{"formula": "Ge5Si11", "sg": "Pm", "case": "neutral Si-on-Ge antisite (site 2 of 5), 32-atom cell, Ge-rich", "xc": "PET-OMAD-S (machine-learned potential)", "formation energy [eV]": -0.05}
{"formula": "rhombohedral Nb₂CN", "sg": "R3̄m, #166", "case": "neutral Nb-site vacancy, 28-site supercell, all Δμ = 0 relative to the elemental phases", "xc": "MACE-MPA-0 (machine-learned potential)", "formation energy [eV]": 2.37}
{"formula": "BaTi2As2O", "sg": "P4/mmm", "case": "neutral O vacancy, 24-atom cell, from the pure elements", "xc": "SevenNet-0 (machine-learned potential)", "formation energy [eV]": 5.25}
{"formula": "CdHgZn2S4", "sg": "P3m1", "case": "neutral Zn vacancy (site 2 of 2), 32-atom cell, from the pure elements", "xc": "PET-OMat-S (machine-learned potential)", "formation energy [eV]": 3.74}
{"formula": "tetragonal Sr₂HfRuO₆", "sg": "I4/m, #87", "case": "neutral Sr-site vacancy, 30-site supercell, all Δμ = 0 relative to the elemental phases", "xc": "PBEsol", "remark": "doubtful", "formation energy [eV]": 6.27}
{"formula": "WSSe", "case": "neutral W on the S site in a sheet, 36-site supercell, all Δμ = 0 relative to the elemental phases", "xc": "PBE", "remark": "doubtful: it includes the strain energy of another functional's geometry", "formation energy [eV]": 6.70}
{"formula": "cubic CoTiF₆", "sg": "Fm3̄m, #225", "case": "neutral F-site vacancy, 32-site supercell, all Δμ = 0 relative to the elemental phases", "xc": "r2SCAN+rVV10", "remark": "not the ground state; doubtful: it includes the strain energy of another functional's geometry", "formation energy [eV]": 3.76}
{"formula": "Ir2Pd", "sg": "I4/mmm", "case": "neutral Ir vacancy, 27-atom cell, Pd-rich", "xc": "SevenNet-0 (machine-learned potential)", "formation energy [eV]": 1.63}
{"formula": "CdHgZn4Te6", "sg": "P3m1", "case": "neutral Zn-on-Te antisite (site 5 of 6), 36-atom cell, from the pure elements", "xc": "PW91", "remark": "doubtful: it includes the strain energy of another functional's geometry", "formation energy [eV]": 2.21}
{"formula": "monoclinic ordered Ge₀.₅Si₂.₅N₄", "sg": "Pm, #6", "case": "neutral N-site vacancy (site 6 of 8), 28-site supercell, all Δμ = 0 relative to the elemental phases", "xc": "AM05", "remark": "doubtful: it includes the strain energy of another functional's geometry", "formation energy [eV]": 5.60}
{"formula": "TlI", "sg": "I4/mmm", "case": "neutral Tl vacancy, under +1% of biaxial strain in the (001) plane, 32-atom cell, I-rich", "xc": "PET-OMat-S (machine-learned potential)", "formation energy [eV]": -0.18}
{"formula": "tetragonal Cd₂ZnS₂Se", "sg": "I4̄m2, #119", "case": "neutral Se-site vacancy, 30-site supercell, all Δμ = 0 relative to the elemental phases", "xc": "PBEsol", "formation energy [eV]": 2.37}